CsRb₂NbSe₃Te in Cm, under uniaxial strain of +3% in the [010] direction | AM05 | elastic strain energy 1.170 meV atom⁻¹ | uniaxial normal stress (compression negative) 0.305 GPa
YBS₃ in C2/m, (001) biaxial strain, ε = +2.25% | PET-OMAD-S (machine-learned potential) | elastic strain energy 6.916 meV atom⁻¹ | mean in-plane stress (negative in compression) 2.529 GPa
YCoAl5 in P4/mmm, +3% uniaxial strain along [100] | MACE-MPA-0 (machine-learned potential) | elastic strain energy 8.517 meV atom⁻¹ | uniaxial normal stress (compression negative) 5.235 GPa
YAl₃O₆ in R3, under uniaxial strain of +1.5% in the [0001] direction | SCAN+rVV10 | elastic strain energy 1.803 meV atom⁻¹ | uniaxial normal stress (compression negative) 4.341 GPa
As4Se3Te3 in Cm, -3% biaxial strain in the (100) plane, other dimensions held | rVV10 | elastic strain energy 18.00 meV atom⁻¹ | mean in-plane stress (negative in compression) -3.851 GPa
wolframite-type nickel(II) molybdate, (001) biaxial strain, ε = -1% | MACE-MPA-0+D3(BJ) (machine-learned potential) (remark: not the ground state) | elastic strain energy 1.893 meV atom⁻¹ | mean in-plane stress (negative in compression) -2.841 GPa
K2Na2MgZn3P4 in Fmm2, +3% uniaxial strain along [100] | MACE-MPA-0 (machine-learned potential) | elastic strain energy 3.654 meV atom⁻¹ | uniaxial normal stress (compression negative) 1.737 GPa
Li₅NBr₂ in Immm, under +3.38% shear between [010] and [100] | DFT (LDA) | elastic strain energy 1.624 meV atom⁻¹ | τ_shear 0.957 GPa
silicon dioxide in P2₁/c, (100) biaxial strain, ε = -1.5% | DFT (r2SCAN) | elastic strain energy 0.156 meV atom⁻¹
Zn4Se3Te in Pmm2, +5.4% shear strain between [100] and [001] | DFT (LDA) | elastic strain energy 3.255 meV atom⁻¹ | τ_shear 0.876 GPa
ordered Mg₀.₄Zn₀.₆S₀.₈Te₀.₂ in R3m, (0001) biaxial strain, ε = +0.75% | DFT (r2SCAN) | elastic strain energy 0.942 meV atom⁻¹ | mean in-plane stress (negative in compression) 0.879 GPa
ScCu₂GaO₄ in P3̄m1, (0001) plane strained biaxially by +2.25%, remaining dimensions unchanged | DFT (PBEsol) | elastic strain energy 9.820 meV atom⁻¹ | mean in-plane stress (negative in compression) 6.047 GPa
ordered Rb₂Se₀.₅Te₀.₅ in R3̄m, (112̄0) biaxial strain, ε = -3.6% | PET-OMat-S+D3(BJ) (machine-learned potential) | elastic strain energy 8.349 meV atom⁻¹ | mean in-plane stress (negative in compression) -0.838 GPa
ZnS in P63mc, +1% biaxial strain in the (0001) plane | DFT (r2SCAN) | elastic strain energy 1.954 meV atom⁻¹ | mean in-plane stress (negative in compression) 1.577 GPa
LiIn₂SbTe₂ in I4̄m2, (110) biaxial strain, ε = -1.5% | DFT (PBEsol) | elastic strain energy 1.766 meV atom⁻¹ | mean in-plane stress (negative in compression) -0.584 GPa
CaB₂SiO₆ in R3̄, (112̄0) biaxial strain, ε = -1% | MACE-MPA-0 (machine-learned potential) | elastic strain energy 1.813 meV atom⁻¹ | mean in-plane stress (negative in compression) -3.046 GPa